Calculations on tetragonal Ca3HfGeO7 in I4mm with MACE-MPA-0 (machine-learned potential) yield an enthalpy of formation of -2.90 eV atom⁻¹.